## CdPSe3/BiTeCl heterobilayer
r²SCAN+rVV10 results
binding energy: 10.3 meV/Å²
spacing: 3.39 Å
interface dipole: -0.00146 eV